At the r2SCAN+rVV10 level, the reaction Si-O + HBr → Si-Br + H-O of one molecule with one Si-O bond in amorphous SiO₂ with one OH group per six Si atoms (Si₃₆O₇₅H₆ model) (one typical bond, r = 1.59 Å, θ(Si–O–Si) = 172°, nearest neighbors of attacked Si: 4 O, of leaving O: 2 Si) (remark: the glass is a bond-switching model) shows a zero-point correction to the energy of the molecule beside the bond before it reacts (relative to the free gas and the empty glass) of 0.07 eV.